DFT results

Calculations on SnPbGe2Te6 (P312, #149) ((0001)-plane biaxial strain: -0.5%) with DFT-LDA yield a lowest optical phonon at the zone centre (negative if imaginary) of 12.25 cm⁻¹.